Q: What does r²SCAN+rVV10 give for C28H34CuN4O6 [P-1]?
A: The magnetisation is 0.018 T.

Q: What does r2SCAN give for FeIn3Ni12 [P4/mmm, no. 123]?
A: The magnetisation is 0.49 T and the spin polarisation at Fermi level is -57 %.

Q: What does r²SCAN+rVV10 give for Cs2Np2Se6V [C2/m, no. 12]?
A: The magnetisation is 0.29 T.

Task: estimate the r²SCAN+U result for Mn9O16Zn3 [P-4m2, no. 115].
Answer: magnetisation 0.19 T

Q: What does r²SCAN+U+rVV10 give for BaCa2MnCl8 [P2/m]?
A: The magnetisation is 0.17 T.

Task: estimate the r2SCAN result for Co3ZnZr2 [R-3m, no. 166].
Answer: magnetisation 0.50 T and spin polarisation at Fermi level -22 %

In the lab, LaCo5 (CaCu5 type, P6/mmm) shows a saturation magnetisation of 0.91 T (298 K).
Q: What does r2SCAN give for LaCo5 [Cmmm]?
A: The magnetisation is 1.03 T and the spin polarisation at Fermi level is -61 %.

Task: estimate the r2SCAN result for MnNi4Pt [Cmmm, no. 65].
Answer: magnetisation 1.14 T and spin polarisation at Fermi level -48 %

Task: estimate the r2SCAN result for LiEuAsS3 [P21/c].
Answer: magnetisation 0.63 T and spin polarisation at Fermi level 80 %

Q: What does r²SCAN+U give for F8KNpRb2 [I-4m2, no. 119]?
A: The magnetisation is 0.11 T.

Q: What does r2SCAN give for CuO6PtSr2 [R-3, no. 148]?
A: The magnetisation is 0.29 T and the spin polarisation at Fermi level is -99 %.

Q: What does r2SCAN give for EuOs2P2 [I4/mmm, no. 139]?
A: The magnetisation is 0.90 T and the spin polarisation at Fermi level is 35 %.

Task: estimate the r²SCAN+U result for tavorite CrFLiO4P.
Answer: magnetisation 0.41 T

Q: What does r²SCAN+rVV10 give for HfSe6U2 [C2/m, no. 12]?
A: The magnetisation is 0.18 T.

Task: estimate the r2SCAN result for AlCuMnNi [F-43m, no. 216].
Answer: magnetisation 0.96 T and spin polarisation at Fermi level -22 %

Q: What does r2SCAN give for CrCo2GaC [P4/mmm]?
A: The magnetisation is 0.79 T and the spin polarisation at Fermi level is -39 %.